Calculated properties

r²SCAN gives a pair made of a Si-site vacancy and S on the O site in alpha-quartz SiO2 (charge 0, atom: O with 2 Si at 1.63 to 1.78 Å, 1.7 Å from the defect) a Bader charge of O (ground state) of -1.59 e and a change in the Bader charge of O (from the perfect crystal) of 0.03 e.

r²SCAN on r²SCAN+rVV10 geometries gives an O atom (bonded to C and Ti; one of 4 alike) of gaseous tetrakis(tert-butoxo)titanium (Ti(OtBu)4) (isolated, in vacuum) a Bader charge of O (ground state) of -1.16 e, a Bader charge of O (with the core hole, counting its charge) of -0.70 e and a range of the initial-state O 1s shifts over the like atoms (highest less lowest) of 0.41 eV.

r²SCAN on r²SCAN+rVV10 geometries predicts that an O atom (in C3H7O; bonded to C, and to Si of the surface) of reacted acetone (turned into C3H7O (with H from the slab, on Si)) on Si(100)-(2×1), with one OH and one H on each dimer, and every OH on the same side of the row (coverage 0.85 per nm²) (remark: other products may be lower) has a Bader charge of O (ground state) of -1.39 e, a Bader charge of O (with the core hole, counting its charge) of -0.81 e and an adsorbate's gain of Bader electrons with the core hole (which overstates the charge transfer) of 0.22.

r²SCAN on r²SCAN+rVV10 geometries gives a surface O atom (bonded to H, and to Sn of the adsorbate; 3.2 Å above the adsorbate-free surface's top heavy atom) beside reacted SnF4 (split into F3HOSn (with OH from the slab, on O) and F (on Al)) on hydroxylated α-Al2O3(0001), with 15.3 bridging OH per nm² (coverage 0.73 per nm²) (remark: other products may be lower; less sure, as electrons probably drifted into a level that the hole pulls down) a Bader charge of O (with the core hole, counting its charge) of -0.73 e.

r²SCAN gives an interstitial N atom in baddeleyite (ZrO2) (charge +1, atom: O with 1 N at 1.46 Å and 3 Zr at 2.15 to 2.39 Å, 1.5 Å from the defect) a Bader charge of O (ground state) of -0.93 e and a change in the Bader charge of O (from the perfect crystal) of 0.37 e.

r²SCAN on r²SCAN+rVV10 geometries gives a surface O atom (bonded to Hf, and to Si of the adsorbate; accepting an H bond from O; level with the adsorbate-free surface's top heavy atom) beside the adsorbed product of the step O-H* + Si(nPr)Cl3 → O-Si(nPr)Cl2* + HCl on hydroxylated monoclinic HfO2(-111), with 2.3 terminal OH and 2.3 bridging OH per nm² (coverage 0.76 per nm²) (remark: the product may have lower forms) a Bader charge of O (ground state) of -1.46 e and a Bader charge of O (with the core hole, counting its charge) of -0.85 e.

r²SCAN predicts that a pair made of an O-site vacancy and Si on the Ge site in rutile GeO2 (space group P42/mnm) (charge state 0) (remark: the vacancy's electrons may be shared out unevenly) has a Bader charge of O (mean over 4 atoms 1.9 Å from the defect's centre) of -1.42 e, a Bader charge of Ge (mean over 2 atoms 2.6 Å from the defect's centre) of 1.98 e, a Bader charge of O (one atom 2.8 Å from the defect's centre) of -1.45 e, a Bader charge of Ge (one atom 2.9 Å from the defect's centre) of 2.56 e, a Bader charge of O (mean over 2 atoms 3.0 Å from the defect's centre) of -1.28 e and a Bader charge of O (mean over 4 atoms 3.3 Å from the defect's centre) of -1.28 e.

r²SCAN on r²SCAN+rVV10 geometries predicts that a surface O atom (bonded to Zn and Ga, and to O of the adsorbate; 0.6 Å below the adsorbate-free surface's top heavy atom) beside intact adsorbed O3 on InGaZnO4 (amorphous, 6.9 surface OH per nm²) (at a coverage of 0.86/nm²) (remark: one small patch, and a learned potential made the glass; the surface is metastable, as it has a lower form; a bond of the surface opens) has a Bader charge of O (ground state) of -0.69 e.

r²SCAN gives Zr on In's site next to a vacancy of In in bixbyite In2O3 (space group Ia-3) (charge -2, on the In site with 6 O at 2.18 Å and the In site with 6 O at 2.13 to 2.23 Å) a Bader charge of O (one atom 3.2 Å from the defect's centre) of -1.33 e, a Bader charge of O (one atom 3.7 Å from the defect's centre) of -1.33 e, a Bader charge of O (mean over 2 atoms 3.9 Å from the defect's centre) of -1.25 e, a Bader charge of In (mean over 2 atoms 4.4 Å from the defect's centre) of 1.93 e and a Bader charge of In (one atom 4.9 Å from the defect's centre) of 1.93 e.

r²SCAN on r²SCAN+rVV10 geometries predicts that an O atom (bonded to 3 Ir of the surface) of reacted N2O (split into N2 (on Ir) and O (on Ir)) on clean Ir(111) (at a coverage of 0.98/nm²) (remark: other products may be lower) has a Bader charge of O (ground state) of -0.78 e, a Bader charge of O (with the core hole, counting its charge) of -0.62 e and an adsorbate's gain of Bader electrons with the core hole (which overstates the charge transfer) of 0.85.

r²SCAN on r²SCAN+rVV10 geometries gives a surface O atom (bonded to 3 Zn, and to Ga of the adsorbate; level with the adsorbate-free surface's top heavy atom) beside the adsorbed product of the step O-H* + GaMe3 → O-GaMe2* + CH4 on hydroxylated wurtzite ZnO(0001), with 5.6 bridging OH per nm² (coverage 0.92 per nm²) (remark: the slab has an unscreened polarization field; the product may have lower forms) a Bader charge of O (ground state) of -1.28 e and a Bader charge of O (with the core hole, counting its charge) of -0.81 e.

r²SCAN gives a pair made of an O self-interstitial and an interstitial H atom in β-Ga2O3 (charge state -1) a Bader charge of O (one atom 0.5 Å from the defect's centre) of -1.37 e, a Bader charge of O (one atom 1.8 Å from the defect's centre) of -1.31 e, a Bader charge of Ga (mean over 2 atoms 2.2 Å from the defect's centre) of 1.96 e, a Bader charge of Ga (one atom 2.4 Å from the defect's centre) of 1.99 e, a Bader charge of O (mean over 4 atoms 2.5 Å from the defect's centre) of -1.31 e and a Bader charge of Ga (one atom 2.6 Å from the defect's centre) of 1.90 e.

r²SCAN predicts that a pair made of an O-site vacancy and Ga on the Hf site in ordered Hf0.5Zr0.5O2 (space group Pc) (ferroelectric orthorhombic phase with alternating (001) planes of Hf and Zr, q = -1, at the O site neighboring 2 Hf at 2.04–2.14 Å and 1 Zr at 2.17 Å) has a Bader charge of O (one atom 3.0 Å from the defect's centre) of -1.38 e, a Bader charge of O (mean over 2 atoms 3.2 Å from the defect's centre) of -1.33 e, a Bader charge of O (one atom 3.3 Å from the defect's centre) of -1.34 e, a Bader charge of O (mean over 2 atoms 3.4 Å from the defect's centre) of -1.33 e, a Bader charge of Zr (one atom 3.5 Å from the defect's centre) of 2.67 e and a Bader charge of O (one atom 3.6 Å from the defect's centre) of -1.29 e.

r²SCAN on r²SCAN+rVV10 geometries predicts that an O atom (bonded to 3 Rh of the surface) of the adsorbed product of the step OH* → O* + H* (earlier: OH is adsorbed alone) on bare Rh(111) (coverage 1.01 per nm²) (remark: the product may have lower forms) has a Bader charge of O (ground state) of -0.75 e, a Bader charge of O (with the core hole, counting its charge) of -0.61 e and an adsorbate's gain of Bader electrons with the core hole (which overstates the charge transfer) of 0.87.

r²SCAN predicts that N on O's site next to interstitial H in anatase TiO2 (space group I41/amd) (charge 0, atom: O with 3 Ti at 1.89 to 2.01 Å, 3.0 Å from the defect) has a Bader charge of O (ground state) of -1.17 e and a change in the Bader charge of O (from the perfect crystal) of -0.01 e.